Simulation summary

crystal; system; functional; remark; hafnium 4f7/2 core-electron binding energy shift (ΔCEBE) from the same level in the substrate [eV]
non-crystalline HfO₂ carrying 6.7 OH per nm² of surface; "surface Hf atom (bonded to 7 O, and to Cl of the adsorbate; 3.3 Å below the adsorbate-free surface's top heavy atom) beside intact adsorbed SiMeCl3, adsorbed at an areal density of 0.84/nm²"; HSE06 ΔSCF on r2SCAN+rVV10 geometries; "its lab check passed, but had no case like this; one small patch, and a learned potential made the glass; at best metastable, as a reacted form is lower; a bond of the surface opens; less sure for a transition metal in a compound"; 0.46